DFT results

According to HSE06+D3, cesium carbonate (P21/c, no. 14) has a computed least direct gap of 5.22 eV.

According to evGW0, beta-lithium gallate (at the r2SCAN geometry) has a computed least direct gap of 6.54 eV. Experiment gives it a band gap of 5.2 eV.